Task: estimate the PET-MAD-S 1.6 (machine-learned potential) result for tetragonal Hg3S2Se (I-4m2, #119).
Answer: wavenumber of the lowest-lying optical phonon at the Brillouin zone centre (negative if imaginary) 21.93 cm^-1

Q: What does PET-OMat-S (machine-learned potential) give for tetragonal Mg4Bi2Se (P4/mmm, #123)?
A: The cell volume per atom is 29 Å³/atom.

Q: What does AM05 give for altaite (lead telluride)?
A: The calculated band-gap energy is 0.7 eV.
When it is measured, the band gap is 0.29 eV (NaCl type, at L).

Q: What does DFT-LDA give for trigonal ordered WS0.5Se0.5Te (P3m1, #156)?
A: The cell volume per atom is 21 Å³/atom.

Task: estimate the GFN1-xTB (tight binding) result for zinc-blende Si0.5Ge0.5.
Answer: calculated band-gap energy 0.3 eV
Measurements on Si0.5Ge0.5 (alloy, amorphous) find an optical gap of 1.45 eV (film, hydrogenated a-Si,Ge:H, about 50 at.% Ge, glow discharge, Tauc plot).

Q: What does PET-MAD-S 1.6 (machine-learned potential) give for rock-salt strontium sulfide (+2% [001] uniaxial strain)?
A: The E(ε) − E(0) is 3.608 meV per atom and the uniaxial stress (tension positive) is 2.000 GPa.

Task: estimate the PBEsol+D3(BJ) result for α-lead(II) oxide (P4/nmm, #129).
Answer: wavenumber of the lowest-lying optical phonon at the Brillouin zone centre (negative if imaginary) 87.97 cm^-1

Task: estimate the PW91 result for Ga2AlP2As (P3m1).
Answer: average electron effective mass 0.10 m₀

Task: estimate the DFT-LDA result for antiperovskite Li3OF.
Answer: wavenumber of the lowest-lying optical phonon at the Brillouin zone centre (negative if imaginary) -192.7 cm^-1

Task: estimate the PET-MAD-S 1.6+D3(BJ) (machine-learned potential) result for Al3PAs2 (I-4m2) (+0.75% uniaxial strain along [100]).
Answer: E(ε) − E(0) 0.386 meV per atom and uniaxial stress (tension positive) 0.791 GPa

Q: What does DFT (PBE) give for Mn2SeTe (P-6m2) (+2.4% biaxial strain in the (0001) plane)?
A: The net magnetization is 0.0 μ_B/atom.

Task: estimate the r2SCAN meta-GGA result for orthorhombic ordered TiSi0.5Ge0.5 (Pmmm, #47) (shear strain of +1.12% between the [001] and [010] directions).
Answer: DOS within ~0.2 eV of EF 0.531 states/eV per atom, E(ε) − E(0) -0.127 meV per atom and σ_shear -0.211 GPa

Task: estimate the TPSS result for trigonal Co2ZrSi6 (P-3m1, #164) (+2% equibiaxial strain in (11-20)).
Answer: DOS within ~0.2 eV of EF 0.298 states/eV per atom

Task: estimate the PBE+U result for monoclinic ordered Sn0.5Si0.5O2 (C2, #5).
Answer: cell volume per atom 18 Å³/atom

Task: estimate the r2SCAN meta-GGA result for rhombohedral Cs2Ni3MnF12 (R-3m, #166).
Answer: net magnetization 0.5 μ_B/atom

Q: What does WC give for Ga3AlP4 (P-4m2)?
A: The calculated band-gap energy is 1.5 eV.